Simulation summary

compound; space group; case; method; remark; phonon contribution to the basal-plane electrical resistivity at 300 K [μΩ·cm]; phonon-limited resistivity along the c axis at 300 K [μΩ·cm]; total EPC strength λ; mean free path l_e of conduction electrons at 300 K [nm]
As2C2Ti3V; P3m1; with the lattice vectors of Ti3VC2Sb2; DFT (r2SCAN); -; 49.28; 120.2; 0.747; 3.088
HfNNb2; P4/nmm; -; DFT (r2SCAN); -; 34.26; 57.09; 0.712; 3.392
ZrHfRu; I4mm; -; DFT (r2SCAN); -; 21.66; 58.50; 0.508; 4.266
PtPd5As; P4/mmm; -; DFT (r2SCAN); -; 10.02; 16.86; 0.225; 10.91
Al5NiSc3; P-62m; -; DFT (r2SCAN); -; 18.12; 22.62; 0.176; 12.32
PtCdAgZn; P4mm; on the lattice of PtAuAgZn; DFT (PBEsol); -; 5.910; 5.764; 0.240; 19.50
Hf2N4VZr; P-6m2; with the lattice vectors of Hf2ZrTiN4; DFT (PBEsol); -; 142.4; 50.96; 1.093; 1.641
PSn2Ti3Zr3; P-62m; with the lattice vectors of Zr3Ti3Ge2P; DFT (r2SCAN); doubtful; 93.28; 20.65; 0.131; 10.85